DFT results

a-InGaZnO (In:Ga:Zn = 1:3:6), O atom (bonded to 3 Zn; 3.05 Å from the defect) at an O vacancy (charge +2; the missing O was bonded to 4 Zn; nearest metals Zn at 2.2 Å, Zn at 2.3 Å, Zn at 2.5 Å, Zn at 2.6 Å and Zn at 2.7 Å) by r2SCAN (remark: not checked against measurements; a learned potential made the glass; without the cell's charged background, about 0.2 eV higher per unit of positive charge; with the core hole its sign may differ) → initial-state O 1s binding-energy shift (relative to its element's mean in the defect-free film) 0.34 eV, initial-state O 1s binding-energy shift (relative to the same atom without the defect) 0.63 eV
LaF3(0001), reaction La* + 3 F* + 3 Si(CH3)3(OCH3)(g) → La vacancy + La(OCH3)3(g) + 3 SiF(CH3)3(g) at a top La atom (originally bonded to 9 F), 1.33 nm² cell by ωB97M-V//r²SCAN+rVV10 (remark: r2SCAN+rVV10 missed its lab check on which materials etch) → overall reaction energy per atom removed 6.92 eV